Calculated properties

r2SCAN+rVV10 run on Ni₃Rh₂ [Immm], -1.5% biaxial strain in the (100) plane finished: density of states N(E) averaged over approximately EF ± 0.2 eV = 0.977 states/eV per atom, spin polarization near EF = -62.72 %, maximum local spin moment = 0.952 μ_B
GGA-PBEsol run on CoHf₂N [Cmcm] finished: density of states N(E) averaged over approximately EF ± 0.2 eV = 0.703 states/eV per atom